| Compound | System | Method | Remark | log10(k_d/s⁻¹) for desorption at 200 °C | log10(k_d/s⁻¹) for desorption at 300 °C | log10(k_d/s⁻¹) for desorption at 400 °C |
|---|---|---|---|---|---|---|
| AlF₃/RuAl(110) with mixed Al/Ru termination | - | detailed balance with unit sticking on optB88-vdW//rev-vdW-DF2 | the same calculation in rev-vdW-DF2 missed its lab check on binding energies | -1.1 | 1.9 | 4.0 |
| CH2NH adsorbed on Al/Cu-terminated θ-CuAl2(101) | - | detailed balance with unit sticking on RPBE//rev-vdW-DF2 | the same calculation in rev-vdW-DF2 missed its lab check on binding energies | 8.4 | 10.0 | 11.1 |
| adsorbed H₂O on Al-terminated Ni₂Al₃(10-11) | - | detailed balance with unit sticking on RPBE//rev-vdW-DF2 | the same calculation in rev-vdW-DF2 missed its lab check on binding energies | 11.3 | 11.9 | 12.3 |
| Rh(100) with adsorbed MeCpH | MeCpH: 1-methylcyclopentadiene | detailed balance with unit sticking on r²SCAN+rVV10//rev-vdW-DF2 | the same calculation in rev-vdW-DF2 missed its lab check on binding energies | -14.4 | -8.6 | -4.7 |
| Ir(100) with adsorbed CO₂ | - | detailed balance with unit sticking on r²SCAN+rVV10//rev-vdW-DF2 | the same calculation in rev-vdW-DF2 missed its lab check on binding energies | 10.5 | 11.6 | 12.3 |
| Al(CH3CH(CH2)CH3)2Cp adsorbed on Al/Cu-terminated η2-CuAl(001) (axes b < c < a) | - | detailed balance with unit sticking on rev-vdW-DF2 | this method missed its lab check on binding energies; an adsorbate's ring lies on the surface, and has nearly left its metal | 1.8 | 5.1 | 7.3 |
| Al(CH₃CH(CH₂)CH₃)Br₂/Al-terminated D0₂₃-ZrAl₃(110) | - | detailed balance with unit sticking on r²SCAN+rVV10//rev-vdW-DF2 | the same calculation in rev-vdW-DF2 missed its lab check on binding energies | -5.5 | -1.4 | 1.4 |
| adsorbed CH₃CH(CH₃)NCHCH₃ on Al-terminated NiAl(100) | - | detailed balance with unit sticking on r²SCAN+rVV10//rev-vdW-DF2 | the same calculation in rev-vdW-DF2 missed its lab check on binding energies | -8.5 | -3.8 | -0.5 |
| CH₃CH₂CCH/CoSi₂(110) with mixed Co/Si termination | - | detailed balance with unit sticking on optB88-vdW//rev-vdW-DF2 | the same calculation in rev-vdW-DF2 missed its lab check on binding energies | -8.1 | -3.4 | -0.2 |